Experimentally, Co3N (P6322) has a formation enthalpy of 8.4 kJ/mol (298 K). We ran r2SCAN meta-GGA on Co3N (space group No. 187) and found that its ΔHf is 0.1 eV/atom.

When ordered RuGa0.5Al0.5 (space group No. 123) is calculated with vdW-DF-cx, the ΔHf is -0.5 eV/atom.

When AlNaCs2F6 (space group No. 225) is calculated with r2SCAN meta-GGA, the ΔHf is -3.4 eV/atom.

We ran DFT (PBEsol) on Pd2BaSb (space group No. 166) and found that its ΔHf is -0.7 eV/atom.